Calculated properties

compound  space group  case  functional  E_surf [J/m2]
Sn4PS2Cl  C2, #5  (221) face  r2SCAN+rVV10  0.34
Zr3Os4Al  R-3m, #166  (01-18) face  r2SCAN meta-GGA  2.54